First-principles data

With DFT-r2SCAN, we obtain for Fr2GaF5 (P4/mmm) an electron density of states mass of 0.50 m_e, an effective density of conduction states at 300 K of 8.8e+18 per cm³, a distance to the next conduction band of 2.05 eV, a hole mass of 5.7 m_e, a hole density of states mass of 4.5 m_e and an effective density of valence states at 300 K of 2.4e+20 per cm³.